Calculated properties

1. ScHfFeCu in P4mm: r2SCAN meta-GGA plasma frequency 4.96 eV, root-mean-square Fermi velocity 4.74 ×10⁵ m/s, bulk resistivity × electron mean free path 9.95 ×10⁻¹⁶ Ω m², ħω_p,min 4.95 eV, largest intraband plasma frequency 4.97 eV, ρλ product along the best axis 9.22 ×10⁻¹⁶ Ω m²